Calculations on Ga6PAs4Sb (Pmm2) with PBEsol yield a calculated largest spacing between adjacent energy levels near the Fermi level of 0.289 eV and a calculated HOMO-LUMO gap of 0.289 eV.

Calculations on Zn replacing Cu in Pd2Cu (I4/mmm) (1 in 9) with PBEsol yield a substitution energy of -1.14 eV.

With HSE06, we obtain for Sn replacing Si in Ti5GeSi2 (Fmmm) (1 in 8) (remark: doubtful: it includes the strain energy of another functional's geometry) a substitution energy of 1.99 eV.

Calculations on Hf replacing Sc (8-fold site) in Sc4PtZn2Ga (R-3m) (1 in 16) with r2SCAN yield a cell length a of 4.687 angstrom, a length of lattice vector c of 22.91 angstrom, an average nearest-neighbor distance at the 8-coordinate dopant site of 2.842 angstrom and a ΔV/V (per-atom volumes) of -0.173 %.

Calculations on a neutral missing Se atom (site 1 of 2) in ordered ZnSe0.75Te0.25 (Pmm2) (32-atom cell) with HSE06+D3(BJ) yield a calculated largest spacing between adjacent energy levels near the Fermi level of 2.383 eV and a calculated HOMO-LUMO gap of 2.383 eV.

With AM05, we obtain for Ti replacing Bi in FeBi2O6 (P4_2/mnm) (1 in 8) (remark: doubtful: it includes the strain energy of another functional's geometry) a substitution energy of -6.70 eV.

Calculations on Al replacing Pt in LuPtAs (P6_3/mmc) (1 in 12) with r2SCAN yield a cell length a of 4.215 angstrom, a length of lattice vector c of 15.19 angstrom, an average nearest-neighbor distance at the 3-coordinate dopant site of 2.468 angstrom and a ΔV/V (per-atom volumes) of 0.864 %.

With PBEsol, we obtain for TiTaMoCo (F-43m) (remark: without LO-TO splitting) a highest optical phonon frequency at Γ of 259 1/cm.

With r²SCAN+D3(BJ), we obtain for an isolated sheet of Na2ZrCl6 (R-3) (4 layers) an electron affinity of 4.26 eV.

With PBEsol, we obtain for a neutral La antisite on the Cu site (next to 6 Cu and 6 La) in La3Cu8Zn (P3m1) (36-atom cell, from the pure elements) an E_f of 1.52 eV.

Calculations on a neutral missing Co atom in Co2GaGe2 (P-3m1) (30-atom cell, from the pure elements) with mBEEF (remark: doubtful: it includes the strain energy of another functional's geometry) yield an E_f of 0.85 eV.

With r2SCAN, we obtain for TiNb3Co4Si4 (Pm) a ΔEf of -0.19 eV/atom.

With r2SCAN, we obtain for an isolated sheet of WMoVSe6 (Cm) (1 layer) a calculated energy gap of 0.33 eV.

With rVV10, we obtain for ScIBr (P21/m) a mean atomic volume of 30.2 Å³ per atom.

Calculations on Ba3Ti2O6(101) surface (I4/mmm) (3.9 Å film) with r2SCAN yield a surface energy of 0.91 J/m^2.

With PBEsol, we obtain for Bi substituting for Si (site 1 of 3) in breyite (CaSiO3) (P-1) (1 in 6) a total magnetic moment per cell of 1 μB and a largest atomic spin magnetic moment of 0.268 μB.